Calculated properties

r²SCAN+rVV10 run on barium cyanamide (BaCN2) (No. 161) finished: formation energy per atom = -0.92 eV per atom; vs lab value: BaCN2 (phase not stated): formation enthalpy = -63.8 kcal/mol (298 K)